We ran r²SCAN on Ti₃NbN₂ in Imm2 (remark: doubtful: the average over energy may be far from the value at the Fermi level itself, and can even change the other way) and found that its D(E) averaged from about 0.2 eV below to about 0.2 eV above E_F is 0.512 states/eV per atom.

We ran GFN1-xTB (tight binding) on Ga3AlP3Sb in Amm2 and found that its wavenumber of the lowest-lying optical phonon at the Brillouin zone centre (negative if imaginary) is 34.00 cm^-1.

We ran r²SCAN on YNbN₂ in P6₃/mmc (+4.5% biaxial strain in the (0001) plane) and found that its atomic volume is 13.0 A^3/atom.

We ran HSE06 on Sc₂CuAl₃ in Cm and found that its ΔE_f is -0.48 eV/atom.

We ran DD-r²SCANH on MgZnSSe in Pmm2 (at 2 GPa) and found that its calculated E_gap is 3.89 eV.

When BaCa₃O₄ in P6₃/mmc is calculated with PET-OMat-S+D3(BJ) (machine-learned potential) (remark: doubtful: the cell and its end members may not have kept one structure), the energy relative to the composition-weighted average of BaO and CaO in their P63/mmc forms is 168.3 meV/atom.

We ran r²SCAN on LuLiSTe in R3̄m and found that its electron band mass is 0.81 mₑ.

When CdHg₂Zn₂Se₅ in Imm2 is calculated with LDA (remark: doubtful: it includes the strain energy of another functional's geometry), the ΔE_f is -0.43 eV/atom.

We ran sX-LDA on NbSi in Cmcm and found that its D(E) averaged from about 0.2 eV below to about 0.2 eV above E_F is 0.471 states/eV per atom and its average v_F is 5.886 10⁵ m/s.

When Zn₇S₂Te₅ in R3m is calculated with PET-MAD-S 1.6 (machine-learned potential), the wavenumber of the lowest-lying optical phonon at the Brillouin zone centre (negative if imaginary) is 26.73 cm^-1, the average κ_L at 300 K is 7.631 W m-1 K-1, the phonon thermal conductivity κ_ph in the plane normal to c at 300 K is 8.012 W m-1 K-1, the c-axis lattice thermal conductivity at 300 K is 6.869 W m-1 K-1 and the lattice thermal conductivity (κ_xx + κ_yy + κ_zz)/3 at 300 K with one isotope per element is 7.828 W m-1 K-1.

When WMoO₆ in R3m (at 2 GPa) is calculated with MACE-MPA-0 (machine-learned potential) (remark: without LO-TO splitting), the ω_max(Γ) is 1028 cm^-1.

We ran PBEsol on LiRhPdZn in F-43m and found that its D(E) averaged from about 0.2 eV below to about 0.2 eV above E_F is 0.529 states/eV per atom, its average v_F is 5.389 10⁵ m/s, its Voigt–Reuss–Hill shear modulus is 54.89 GPa, its E_Hill is 146.0 GPa, its elastic constant C11 is 184.9 GPa and its elastic constant C12 is 121.8 GPa.

When AuInTe₂ in P1 (+1.6% biaxial strain in the (001) plane) is calculated with r²SCAN (remark: without LO-TO splitting), the ω_max(Γ) is 189 cm^-1.

We ran r²SCAN+D3(BJ) on SiAsS in P-1 (-1.2% uniaxial strain along [100]) and found that its atomic volume is 23.0 A^3/atom.

We ran r²SCAN+SOC on CdHgC₄N₄S₄ in I4̄ and found that its atomic volume is 20.5 A^3/atom.

We ran PBEsol on Ba2Sr2Ca4Si3Ge in I4mm and found that its wavenumber of the lowest-lying optical phonon at the Brillouin zone centre (negative if imaginary) is 43.09 cm^-1.

When Ca2Sc2Si2O in I4/mmm is calculated with SevenNet-l3i5 (machine-learned potential), the bulk modulus is 71 GPa.

When BaBiSbO₆ in P312 (on the lattice of BaBiAsO6) is calculated with MS-PBEl, the calculated E_gap is 2.47 eV.

We ran optB88-vdW on YFe₂Ga₂C in P4/mmm (+3% biaxial strain in the (001) plane) and found that its D(E) averaged from about 0.2 eV below to about 0.2 eV above E_F is 0.885 states/eV per atom, its energy difference ΔE with respect to the unstrained lattice is 26.30 meV/atom and its mean in-plane normal stress in the tension-positive convention is 9.525 GPa.

When cubic zirconium(III) nitride (+2.4% uniaxial strain along [001], other dimensions held) is calculated with r²SCAN, the average nearest-neighbor distance ⟨d_NN⟩ is 2.293 angstrom, the smallest first-neighbour distance of zirconium is 2.293 angstrom and the largest Zr–ligand distance in the first coordination shell is 2.348 angstrom.

We ran PBEsol on Ni₃Co₂Cu in P3̄m1 (remark: doubtful: the cell is unstable against strain in DFT) and found that its elastic constant C11 is 334.2 GPa, its elastic constant C12 is 201.2 GPa, its elastic constant C13 is 110.9 GPa, its elastic constant C33 is 425.7 GPa and its elastic constant C44 is 25.38 GPa.

We ran mBEEF on Cu2HgPbS4 in I-42m and found that its atomic volume is 22.4 A^3/atom.

When K₂CaSn₂S₄ in C2/m (+3.6% biaxial strain in the (100) plane) is calculated with optB88-vdW, the calculated E_gap is 1.10 eV.

When Y3ZnGa3Ge2 in P-62m is calculated with PBEsol, the ΔE_f is -0.69 eV/atom.